LiMgSb in P63mc was studied in r²SCAN+rVV10, where its density ρ equals 3.52 g/cc, its decomposition energy ΔE$_d$ (compound minus competing phases) equals 76 meV per atom and its energy of cohesion equals 2.69 eV per atom.
Within the study of a defect in DD-RSH-CAM (with r²SCAN's lattice and size correction), the N vacancy (V$_{\mathrm{N}}$) in Al2 N4 Si1 Zn1 in Pmc2$_1$ is found to have an anion-vacancy donor transition level below E$_C$ calculated with DD-RSH-CAM of 1.32 eV, a defect acceptor ionization energy E$_A$ − E$_V$ from DD-RSH-CAM of 4.92 eV and a deepest defect level from the nearest band edge (DD-RSH-CAM) of 1.32 eV.
Ca2Hf3O8 in C2/m was studied in DFT-r2SCAN, where its total magnetic moment per atom equals 0.00 μB per atom.
B3 Co1 W3 in Cmcm was studied in revTPSS, where its density ρ equals 15.08 g/cc and its total density of states (TDOS) at E$_F$ equals 0.39 per eV per atom.